Computed values

- SrPbHfTiO6 (Pmm2): GGA-PBEsol (remark: doubtful: the cell and its end members may not have kept one structure) energy of mixing from Pb2HfTiO6 and Sr2HfTiO6 in the P4mm structure 1.879 meV/atom